At the MACE-MPA-0 (machine-learned potential) level, a neutral vacancy on the Ca sublattice in Ca₂Mg₅Y (I4/mmm) (supercell size: 32 atoms, reference: pure elements) shows a formation energy of 1.16 eV.
According to HSE03, the (110) face of HfP₃Y₂ (I4/mmm) (13.6-Å-thick slab) has a vacuum work function of 3.36 eV.